DFT results

With SevenNet-0 (machine-learned potential), we obtain for B6 Mo1 Zr2 (P6/mmm, no. 191) a formation enthalpy of -0.82 eV atom⁻¹.
With r2SCAN meta-GGA, we obtain for the (11-20) surface of InAl3As4 (P3m1) (10.2 Å film) an electron affinity of 3.78 eV.
With r2SCAN meta-GGA, we obtain for Ag3 Pt1 Zn4 (P4/mmm, no. 123) a formation enthalpy of -0.17 eV atom⁻¹.
Calculations on As2 Bi1 Lu1 Sb1 Y3 (Pm, no. 6) with DFT (PBEsol) yield an average DOS within approximately ±0.4 eV of the Fermi level of 0.196 states/eV per atom and a mixing energy relative to Lu4As2SbBi and Y4As2SbBi in the P2/m structure of 1.114 meV per atom.
With r2SCAN+D3(BJ), we obtain for Lu1 Nb1 O6 Sr2 (P21/c, no. 14) a formation enthalpy of -3.45 eV atom⁻¹.
Calculations on Ba1 I1 O6 Rh1 (P312, no. 149) with SevenNet-l3i5 (machine-learned potential) (remark: without LO-TO splitting) yield a maximum zone-center phonon frequency (no LO-TO splitting) of 605 cm⁻¹.
Calculations on the (100) face of Au4 Ga1 Hf1 (Cmmm, no. 65) (7.3 Å slab) with HSE12s yield a calculated E_gap of 0.00 eV.
With r2SCAN meta-GGA, we obtain for the (001) face of Ga1 Pd1 Sc1 (Pnma, no. 62) (11.2 Å slab) an average DOS within approximately ±0.2 eV of the Fermi level of 0.738 states/eV per atom.
With HSE06 hybrid DFT, we obtain for substitutional In on the Hg site (site 1 of 4) in Cd3 Hg4 Te7 (Cm, no. 8) (1 of 8 replaced) a calculated widest gap in the density of states around E_F of 0.398 eV and a calculated E_LUMO − E_HOMO of 0.000 eV.
Calculations on substitutional Na on the Ta site in Ta2GaC MAX phase (P63/mmc, no. 194) (1 of 16 replaced) with r2SCAN meta-GGA yield an a of 3.114 Å, a cell length c of 13.62 Å, a doped-site bond distance d_avg, averaged over the 3 nearest neighbours of 2.350 Å and a ΔV/V (per-atom volumes) of 0.852 %.
Calculations on In substituting for Hg (site 2 of 2) in CuHgSeBr (Pmma) (1 in 8) with vdW-DF3-opt1 (remark: doubtful: it includes the strain energy of another functional's geometry) yield an energy of substitution of 0.06 eV.
With DFT (PBEsol), we obtain for Sr2TiPd3As4 (P-4m2) an average DOS within approximately ±0.4 eV of the Fermi level of 0.470 states/eV per atom.
With DFT (PBEsol), we obtain for the (010) face of Cu1 La2 Mg4 Pt1 (Amm2, no. 38) (8.7 Å slab) a surface energy γ of 1.04 J/m^2.
Calculations on the (010) face of Ba3 Bi4 In2 (C2/m, no. 12) (7.4 Å slab) with r2SCAN meta-GGA yield an E_vac − E_VBM of 3.47 eV.
With DFT (PBEsol), we obtain for the (10-10) surface of Ca2Cu3Ga (P63/mmc) (13.8 Å film) a surface energy γ of 0.83 J/m^2.
Calculations on the (110) surface of Gd2AgZn (P4/mmm) (7.6 Å film) with DFT (PBEsol) yield a ⟨d_NN⟩ of 3.028 Å, a film thickness (nucleus to nucleus) of 5.050 Å and a smallest interatomic separation of 2.982 Å.